Simulation summary

adsorbate-free Ta (110) facet, N atom (in C4H12NSi; bonded to 2 C and Si, and to Ta of the surface) of reacted SiMe2(NMe2)2 (split into C4H12NSi (on Ta), C2H5N (on Ta) and H (on Ta)), adsorbate coverage of 0.81 per nm² by r2SCAN+rVV10 (remark: other products may be lower) -> distance from N to its nearest bonded C neighbour 1.47 angstrom, length of the longest nitrogen–carbon bond 1.48 angstrom, r(N-Si) 1.86 angstrom, adsorbate–substrate bond distance d(N–Ta) 2.30 angstrom, height z (z = 0 at the top heavy atom of the adsorbate-free surface) 2.5 angstrom
RuTi in Pm3̄m, No. 221, K impurity, chemical potentials bounded by the elemental phases or spontaneous vacancy formation, competing compounds not considered by PBEsol on r2SCAN geometries (remark: the same calculation in r2SCAN missed its lab check) -> activation energy for Ru-vacancy-mediated diffusion at equilibrium under Ru-rich conditions, referenced to the most stable site 8.45 eV, equilibrium Ea for Ru-vacancy-assisted diffusion from the ground-state site, Ti-rich 4.70 eV